Computed values

formula  symmetry  case  theory  remark  surface energy [J/m²]
CsWOF6  Cm  (201) surface  r2SCAN+rVV10  may be polar  0.29
Rh3Ga3Ge4  Im-3m  (110) surface  r²SCAN  -  1.26
monoclinic Be₂AcSmO₅(1 0 2̄) surface  P2₁/c, monoclinic  -  r²SCAN  -  1.16
rhombohedral Sc₈C₃P₄(101̄1) surface  R3̄m, rhombohedral  -  r²SCAN  -  1.11
B2 FeCo  Pm-3m  (211) surface  r²SCAN  -  2.92
AlB2-type magnesium diboride(101̄3) surface  P6/mmm, hexagonal  -  r²SCAN  -  2.00
hexagonal Sb₂Te(011̄2) surface  P3̄m1, trigonal  -  r2SCAN+rVV10  -  0.46
triclinic CuAg₃Si₂Te₆(1 0 0) surface  P1̄, triclinic  -  r2SCAN+rVV10  -  0.26
Y9Bi2Te8  R-3m  (0001) surface  r2SCAN+rVV10  -  0.13
tetragonal Sn₂PbPo₃(1 1 0) surface  I4/mmm, tetragonal  -  r2SCAN+rVV10  -  0.33
InBi  P4/mmm  (201) surface  PBEsol  -  0.38
BONH2  P21/m  (021) surface  r2SCAN+rVV10  perhaps lowered by a distortion  0.11
Ga4SnSb3  I-42m  (101) surface  r²SCAN  -  0.66
cubic AlTcSc₂(3 1 1) surface  Fm3̄m, cubic  -  r²SCAN  -  1.83
tetragonal HgAs₂(1 1 0) surface  I4₁22, tetragonal  -  r²SCAN  -  0.31
orthorhombic Be₁₃Cu₂Te₁₄(0 1 0) surface  P222₁, orthorhombic  -  r2SCAN+rVV10  may be polar  1.10
cubic silver(I) phosphate(2 1 1) surface  -  -  r²SCAN  -  0.56
monoclinic Ni₂TcNb₅B₆(0 0 1) surface  Cm, monoclinic  spin polarisation off  PBEsol  -  3.37
tetragonal Ru₃Ti₂Sc(0 0 1) surface  P4/mmm, tetragonal  -  r²SCAN  -  2.41
hexagonal Zn₂Pt₃Ba(303̄1) surface  P6/mmm, hexagonal  -  r2SCAN+rVV10  -  1.49
trigonal ScBa₆LiTe₄S₆(213̄0) surface  P3̄, trigonal  -  r2SCAN+rVV10  -  0.51
tetragonal Os₄GeSi₃(0 0 1) surface  P4/mmm, tetragonal  -  PBEsol  -  1.49
tetragonal Sn₄S₅(1 0 0) surface  I4/m, tetragonal  -  r2SCAN+rVV10  -  0.28
D022 titanium trialuminide(1 0 1) surface  I4/mmm, tetragonal  -  r²SCAN  -  1.88
FeCo3Be4  Im-3m  (110) surface  r²SCAN  -  2.49
monoclinic Cr₃Cs₂Te₄(0 0 1) surface  C2/c, monoclinic  -  r²SCAN  -  0.07
tetragonal AuAg₂Ge₂Si₃P₆(1 1 2) surface  I4̄2m, tetragonal  -  r²SCAN  may be polar  0.98
tetragonal CoCaN(0 0 1) surface  P4₂/mmc, tetragonal  -  r²SCAN  -  1.37
monoclinic Sn₂Li₂S₃(1 0 1̄) surface  C2/m, monoclinic  -  r2SCAN+rVV10  -  0.40
hexagonal Mg₃SiB₄(0001) surface  P6̄m2, hexagonal  -  r²SCAN  -  0.98
TiRh2Pt5BeSi  I4mm  (118) surface  r²SCAN  -  2.16
NbRe5Te8  P1  (010) surface  r2SCAN+rVV10  -  0.39